Simulation summary

At the r2SCAN level, Geᵢ diffusion in NZr in Fm-3m shows a QTAIM charge of Ge in the ground-state configuration of -0.92 e, a Ge magnetic moment in the lowest-energy configuration of 0 μ_B, a ΔV_rel (ground state) of 24.6 Å^3 and a minimum Ge-N distance in the ground state of 1.85 Å.
According to LAK ΔSCF on r2SCAN geometries, a Ga atom (neighbours O at 1.82, 1.82 and 1.88 Å; H at 1.62 Å; nearest metal Zn at 2.85 Å; 1.62 Å from the defect) at an O vacancy holding one H (charge +1; as H on metal; the missing O was bonded to 1 Ga and 3 Zn; nearest metals Ga at 1.7 Å, Zn at 2.0 Å, Zn at 2.1 Å, Zn at 2.6 Å and Zn at 3.4 Å) in non-crystalline In–Ga–Zn oxide with [In]:[Ga]:[Zn] = 1:3:6 (remark: not checked against measurements; a learned potential made the glass; without the cell's charged background, about 0.2 eV higher per unit of positive charge) has a Ga 2p core-level shift (CLS) from the mean Ga binding energy in the pristine film of 0.05 eV.
According to r2SCAN on HSE06 geometries, a substitutional tantalum impurity at the hafnium site in HfO₄Zr in Pc (polar orthorhombic phase, Hf and Zr in alternate (001) planes, charge 0, spin 1/2, about C1 symmetry, nucleus: O with 1 Ta at 2.09 Å, 2 Zr at 2.14 to 2.25 Å and 1 Hf at 2.28 Å, 2.09 Å from the atom with the most spin) (remark: in a test radical the isotropic part was over 25% off the all-electron value) has a ¹⁷O A_iso of -0.14 MHz and a ¹⁷O anisotropic hfi parameter (A∥ − a)/2 of -2.12 MHz.
At the r2SCAN+rVV10//rev-vdW-DF2 level, the elementary step cyclo[C(CH₃)CH(O)CHCCH]* + O* -> cyclo[C(CH₃)CCCHCH(O)]* + OH* on the Ir(100) surface (remark: the same calculation in rev-vdW-DF2 missed its lab check) shows a ΔE‡ from the separately adsorbed reactants of 1.39 eV.
At the optB88-vdW//rev-vdW-DF2 level, the elementary step SiH₃CH₃* → SiH₂CH₃* + H* on the Si-terminated (10-12) surface of NbSi₂ at a preadsorbed Si coverage of 13.7 nm⁻² (periodic surface cell of 1.53 square nanometres) (remark: the same calculation in rev-vdW-DF2 missed its lab check on clean surfaces' barriers; the layer has a lower arrangement that the search missed; it binds differently on the clean surface) shows a transition-state destabilisation relative to the clean surface, both energies referenced to the gas (positive = less stable) of 0.97 eV.
At the PBEsol level, polar orthorhombic (Pca21) ZrO2 with Ga on 12.5% of the cation sites and compensating vacancies on 3.12% of the O sites ((111) film at 0% biaxial strain, one quasi-random Zr28Ga4O62 cell) (remark: not checked against measurements; the polar phase is strongly distorted) shows an a-axis lattice constant of 5.249 Å, a b-axis lattice constant of 5.020 Å and a unit-cell dimension along the c axis of 5.088 Å.
According to r2SCAN, a nitrogen–boron defect pair (Nᵢ–B_Ga) in GaN (charge 0, Cs symmetry, local vibrational mode: the 6th highest of 10, mostly of atoms other than the defect's N and B, in a phonon gap) has a squared amplitude of the normalized mass-weighted eigenvector on one N atom at a distance of 1.36 Å from the defect N of 0.41, a kinetic energy distribution (KED) fraction for the more strongly contributing of 2 N atoms located 1.64 Å from the defect B of 0.14, a kinetic energy distribution (KED) fraction for the more weakly contributing of 2 N atoms located 1.64 Å from the defect B of 0.14 and a proportion of the vibrational mode's kinetic energy localised on the boron of the defect of 0.08.
At the HSE06 on r2SCAN geometries level, a Ga atom (bonded to 4 O; 3.33 Å from the defect) at an O vacancy holding two H (charge +2; as one H on metal and a hydroxyl; the missing O was bonded to 1 In, 1 Ga and 2 Zn; nearest metals Zn at 1.9 Å, Zn at 2.0 Å, Ga at 2.2 Å, In at 2.4 Å and Ga at 3.5 Å) in amorphous In-Ga-Zn oxide (In:Ga:Zn = 1:4:1) (remark: such values missed their lab check; a learned potential made the glass; the structure isn't a minimum in HSE06) shows a C_Q(⁷¹Ga) of -4.8 MHz.
At the r2SCAN level, an O atom (bonded to 2 Ga and 1 Zn; 3.24 Å from the defect) at an O vacancy (charge +2; the missing O was bonded to 2 Ga and 1 Zn; nearest metals Ga at 1.9 Å, Ga at 2.2 Å, Zn at 2.5 Å, Ga at 3.4 Å and Ga at 3.5 Å) in amorphous Ga-Zn oxide (Ga:Zn = 2:1) (remark: not checked against measurements; a learned potential made the glass; without the cell's charged background, about 0.2 eV higher per unit of positive charge; with the core hole its sign may differ) shows an initial-state O 1s core-level shift (CLS) from the mean O binding energy in the defect-free film of -0.26 eV and a ΔEB(O 1s, initial state) with respect to the same site in the defect-free cell of -0.48 eV.
At the LDA level, a ZrSSe (Se-Zr-S from the bottom) on HfSe₂ bilayer sliding from AbC AbC to AbC BcA stacking (sites labeled bottom to top, uppercase for anions and lowercase for cations, strained to the same lattice parameter) (remark: not checked against measurements; rough, as the gap is nearly or fully closed; the LDA lacks long-range dispersion) shows an interlayer binding energy in AbC AbC stacking of 14.67 meV/Å².
At the r2SCAN level, an O atom (bonded to 1 Ga and 2 Zn; 3.03 Å from the defect) at interstitial H (charge -1; as H on metal; nearest metals Ga at 1.6 Å, Ga at 2.4 Å, Zn at 3.0 Å, Zn at 3.2 Å and Zn at 3.3 Å) in non-crystalline Ga-Zn oxide of metal composition Ga:Zn = 1:2 (remark: not checked against measurements; a learned potential made the glass; usually not the lowest form at this charge; includes a lasting rearrangement of the glass; without the cell's charged background, about 0.2 eV higher per unit of positive charge; with the core hole its sign may differ) shows an initial-state O 1s core-level shift (CLS) from the mean O binding energy in the defect-free film of -0.02 eV and a ΔEB(O 1s, initial state) with respect to the same site in the defect-free cell of -0.04 eV.
At the optB86b-vdW on r2SCAN geometries level, germanium diffusion via vacancies in NTa in P-62m (at a Ta lattice site with a paired Ta vacancy, rich limits bounded by the pure elements or by spontaneously forming vacancies, no competing compounds included) (remark: the same calculation in r2SCAN missed its lab check; may not be converged with the cell's size; a structure wasn't relaxed in its final electronic state; diffusion in real samples may be far faster) shows a diffusion activation energy at the equilibrium vacancy concentration under Ta-rich conditions of 7.22 eV and a diffusion activation energy at the equilibrium vacancy concentration under N-rich conditions of 4.54 eV.
At the CCSD(T)//ωB97X-D3(BJ) level, gaseous IrMe(CO)3 (name: tricarbonyl(methyl)iridium) (remark: not checked against measurements) shows a vertical IE of 8.64 eV, an AIE of 8.50 eV, a vertical EA of 0.96 eV, an adiabatic electron affinity of 1.19 eV and a vertical detachment energy of the anion of 1.24 eV.
According to HSE06, a nitrogen–hafnium defect pair (N_O–Hf_La) in hexagonal La₂O₃ (charge +1, spin 1/2, on the O site with 6 La at a mean 2.73 Å, about C1 symmetry, nucleus: La with 7 O at 2.35 to 2.85 Å, 4.83 Å from the atom with the most spin) (remark: this charge is never the stable one) has an integrated spin magnetization in the atom's Voronoi volume of 0.002 electrons and a p-orbital spin population in the atom's PAW sphere of 0.001 electrons.
According to LAK on r2SCAN geometries, an H that isn't a hydroxyl's at an O vacancy holding one H (charge 0; with one electron trapped on metals) in non-crystalline In-Zn oxide of metal composition In:Zn = 2:1 (remark: not checked against measurements; a learned potential made the glass; such forms are almost never the stable ones; most sites may ionize in a larger cell; some sites aren't minima in HSE06; some sites ionize in HSE06; some sites have a separate and much higher structure than the next lower charge's) has an A_iso(¹H) (avg. of 11 sites) of 78 MHz, a ¹H isotropic hyperfine coupling a_iso (lowest of 11 sites) of 25 MHz, a maximum isotropic ¹H hyperfine coupling constant over 11 sites of 211 MHz, a 1σ dispersion in the isotropic part of the ¹H hyperfine tensor over 11 sites of 64 MHz, a ¹H isotropic hyperfine interaction, mean for the 4 sites bonded to 2 In of 110 MHz and an isotropic ¹H hyperfine constant averaged over the 3 sites coordinated by 1 In and 2 Zn of 42 MHz.
At the LDA level, a (111)-oriented SrZrO₃/BaZrO₃ perovskite superlattice ((m, n) = (2, 2) cation planes, relaxed to stress σ = 0, SG P-1, pc axes a ≤ b ≤ c, single domain, T = 0 K, const. strain) (remark: not checked against measurements) shows a ⟨εs⟩ of 39.8, a static k value (out of plane) of 46.9, a static κ along the a axis of 39.0, an εb(0) of 40.3 and a static relative permittivity along the c axis of 40.0.